According to our DFT code (PBEsol), GaN: GaN with 4 H added, structure e535f4 has an energy relative to the starting structure of -1.68 eV.
According to VASP (PBE), cation-initiated In<sub>2</sub>PAs on Al<sub>3</sub>GaSb<sub>4</sub> under −1.7% strain (remark: positive if it keeps its carrier in the second material) has a valence-band discontinuity ΔE<sub>V</sub> of 0.469 eV and a conduction band edge offset of -0.707 eV.
According to our DFT code (PBEsol), Si: silicon with 1 Cu and 2 H added, and 1 Si removed, in charge state −1, structure 2839a0 has an energy relative to the starting structure of 0.02 eV.
According to r2SCAN+rVV10, cubic LaPt(110) surface (No. 221) has a γ<sub>surf</sub> of 1.0 J/m^2.